Calculated properties

| Formula | Case | Method | Remark | E_vac − E_CBM [eV] |
|---|---|---|---|---|
| Hf2ZrS2Se4 | 2D slab, +1% biaxial strain in its plane | PBE | - | 5.05 |
| SnCdSSe | 2D slab, +1.6% biaxial strain in its plane | LDA | doubtful | 4.04 |
| GeSe2 | 2D slab | r2SCAN | - | 5.71 |
| Sb2S3 | 2D slab | TPSS | - | 4.07 |
| GeSb2S4 | 2D slab, -1.2% uniaxial strain in its plane, at right angles to a shortest lattice vector | r2SCAN+rVV10 | doubtful | 4.80 |
| TaRhS4 | 2D slab | r2SCAN+SOC | - | 5.47 |
| GaSe | sheet, +1.5% uniaxial strain in its plane, at right angles to a shortest lattice vector | HSE06@PBE | - | 3.83 |
| HfNBr | 2D slab | PBE | - | 4.05 |
| MoS2 | 2D slab | HSE06 | - | 4.25 |
| WS2 | 2D slab | optB86b-vdW | - | 3.96 |
| MoSeTe | 2D slab | r2SCAN | doubtful | 4.40 |
| PbO | 2D slab, on the lattice of SnO | WC | - | 1.45 |